Simulation summary

* fluorinated α-Al2O3(0001) (5.1 nm⁻² terminal F, 5.1 nm⁻² bridging F) with adsorbed OH, 0.73 intact molecules per nm²: r2SCAN+rVV10 Bader net charge on the adsorbed molecule or its fragments -0.12 e, vacuum level shift upon adsorption -0.61 eV, magnitude of the net Hirshfeld spin moment on the adsorbate 0.80 μ_B